Computed values

Crystal	Space group	Theory	Result
tetragonal InLa12Sn3	#123	r2SCAN meta-GGA	bulk modulus B0 40 GPa
orthorhombic CdNaSb	#62	r²SCAN+SOC	spin splitting ΔEVB 0.00 meV; linear spin-splitting coefficient for holes 0.00 eV Å; conduction-band spin splitting 0.00 meV; spin-splitting coefficient α for conduction electrons 0.00 eV Å
tetragonal Au4Ca2CuGe3	#115	r2SCAN meta-GGA	Ca 3d projected DOS at the Fermi level (states/eV per Ca atom) 0.28; Cu 3d projected DOS at the Fermi level (states/eV per Cu atom) 0.097; Au 5d projected DOS at the Fermi level (states/eV per Au atom) 0.12; Ge 4s projected DOS at the Fermi level (states/eV per Ge atom) 0.057; Ge 4p projected DOS at the Fermi level (states/eV per Ge atom) 0.48
triclinic Mg4MnN4	#2	r2SCAN meta-GGA	stiffness matrix element C11 243 GPa; stiffness matrix element C12 69.4 GPa; stiffness matrix element C13 82.3 GPa; stiffness matrix element C22 223 GPa; stiffness matrix element C23 103 GPa; stiffness matrix element C33 233 GPa
monoclinic N4Sr4U	#12	HSE06 hybrid DFT	computed band gap including spin-orbit coupling 0.00 eV
tetragonal Si2SnY2	#127	HSE06 hybrid DFT	computed band-gap energy 0.00 eV
trigonal Ba3BiO9Zr2	#164	r2SCAN meta-GGA	Ba 5d projected DOS at the Fermi level (states/eV per Ba atom) 0.00; Bi 6s projected DOS at the Fermi level (states/eV per Bi atom) 0.10; Bi 6p projected DOS at the Fermi level (states/eV per Bi atom) 0.00; Zr 4d projected DOS at the Fermi level (states/eV per Zr atom) 0.012; O 2p projected DOS at the Fermi level (states/eV per O atom) 0.026
rhombohedral Ge6InTe8	#148	r²SCAN+rVV10	DOS at the Fermi level 0.50 per eV per atom